Computed values

| Compound | Symmetry | Case | Functional | Remark | Result |
|---|---|---|---|---|---|
| rhombohedral Ti$_4$HfCN$_4$ | R3m, #160 | -0.75% equibiaxial strain in (0001) | DFT (PBEsol) | - | density of states within about 0.2 eV of the Fermi level 0.357 states/eV per atom; energy relative to the unstrained cell 1.903 meV/atom; mean in-plane stress, positive in tension -4.101 GPa |
| SnSeTe | - | 2D form | DFT (PBEsol) | - | density of states within about 0.2 eV of the Fermi level 0.194 states/eV per atom |
| MgPd3 | Cmmm | -3.6% uniaxial strain along [001], other dimensions held | vdW-DF-C09 | doubtful: the average over energy may be far from the value at the Fermi level itself, and can even change the other way | density of states within about 0.2 eV of the Fermi level 0.659 states/eV per atom; mean Fermi velocity 4.279 10⁵ m/s |
| rhombohedral nickel subsulphide | R32, #155 | -3% equibiaxial strain in (0001) | LDA (VWN) | - | density of states within about 0.2 eV of the Fermi level 0.409 states/eV per atom |
| orthorhombic TiTaNb$_2$Co$_4$ | Amm2, #38 | - | r2SCAN meta-GGA | - | density of states within about 0.2 eV of the Fermi level 0.810 states/eV per atom |
| hexagonal ScZn$_3$C$_2$ | P6/mmm, #191 | fixed LaZn$_3$C$_2$ cell | WC | doubtful | density of states within about 0.2 eV of the Fermi level 0.432 states/eV per atom |
| cubic Ni$_3$Ga | Fm$\bar{3}$m, #225 | - | WC | - | density of states within about 0.2 eV of the Fermi level 0.782 states/eV per atom; mean Fermi velocity 3.068 10⁵ m/s |
| tetragonal Hf$_4$CN$_3$ | I4/mmm, #139 | - | DFT-LDA | - | density of states within about 0.2 eV of the Fermi level 0.257 states/eV per atom |
| B2 MgY | - | - | DFT-LDA | - | density of states within about 0.2 eV of the Fermi level 1.219 states/eV per atom; mean Fermi velocity 2.936 10⁵ m/s |
| Pb2TiTaO6 | P4/mmm | +1.6% uniaxial strain along [110], other dimensions held | DFT (PBEsol) | - | density of states within about 0.2 eV of the Fermi level 0.299 states/eV per atom; energy relative to the unstrained cell 2.451 meV/atom; uniaxial stress, positive in tension 4.326 GPa |
| cubic BeAu | Pm$\bar{3}$m, #221 | - | DFT (PBEsol) | - | density of states within about 0.2 eV of the Fermi level 0.235 states/eV per atom; mean Fermi velocity 12.79 10⁵ m/s |
| Cd2SeTe | R-3m | - | DFT (PBE) | - | density of states within about 0.2 eV of the Fermi level 0.292 states/eV per atom; mean Fermi velocity 4.764 10⁵ m/s |
| rhombohedral SrCu$_2$Ga | R$\bar{3}$m, #166 | -0.5% [0001] uniaxial strain | r2SCAN meta-GGA | - | density of states within about 0.2 eV of the Fermi level 0.449 states/eV per atom; mean Fermi velocity 6.522 10⁵ m/s; energy relative to the unstrained cell 0.320 meV/atom; uniaxial stress, positive in tension -0.469 GPa |
| CaCu2Si2 | I4/mmm | - | DFT (PBE) | - | density of states within about 0.2 eV of the Fermi level 0.311 states/eV per atom |
| δ′-niobium mononitride | P6$_3$/mmc, #194 | - | r2SCAN meta-GGA | - | density of states within about 0.2 eV of the Fermi level 0.283 states/eV per atom |
| orthorhombic Ti$_4$CN$_3$ | Pmmm, #47 | - | DFT-LDA | - | density of states within about 0.2 eV of the Fermi level 0.379 states/eV per atom |